First-principles data

compound; space group; theory; result
FeNp2N3; Immm; r2SCAN; "colour CIELAB (L*) 65; colour CIELAB (a*) -2; colour CIELAB (b*) 3; colour CIELAB (C*) 3"
Ba3CuOs2O9; C2/m; r2SCAN; net magnetic moment 0.00 μB/atom
Zr5O2N; C2/c; r2SCAN; "quadrupole coupling size (N) 0.318 MHz; highest NQR line (N) 0.288 MHz"
Nb2PdTi; P4mm; r2SCAN; volume 16.9 Å³/atom